compound & symmetry & case & method & remark & result \\
\hline
MoCr$_2$ & Fd-3m, No. 227 & - & r2SCAN & - & density of states N(E) averaged over approximately E$_F$ ± 0.4 eV 1.247 states/eV per atom \\
SrCa3Ru2Ga2 & Cm & - & SOGGA11 & - & density of states N(E) averaged over approximately E$_F$ ± 0.4 eV 0.676 states/eV per atom \\
LaCoNiP2 & I-4m2 & (100) surface, 5.7 Å film & PBEsol & doubtful & largest atomic spin magnetic moment 0.000 Bohr magnetons \\
Mg$_3$Zr$_4$ & P6$_3$/m, No. 176 & (0001) slab, film 5.0 angstroms in thickness & rev-vdW-DF2 & - & work function 3.9 eV \\
HfMoZrSnSe$_8$ & P-1, No. 2 & - & r2SCAN+rVV10 & - & V/N 25 Å3/atom \\
Ru2B3 & P63/mmc & Hf substituting for Ru, 1 in 16 & HSE06 & - & substitution energy 1.4 eV \\
ditantalum pentoxide & Pmmn, No. 59 & substitutional platinum on the tantalum site, Pt doping level: 12.5% & HLE17 & - & net magnetic moment of the simulation cell (spin only) 1 Bohr magnetons; largest atomic spin magnetic moment 0.294 Bohr magnetons \\
Sc$_2$PSe & Pmmn, No. 59 & - & HSE06 & - & computed bandgap 0.0 eV \\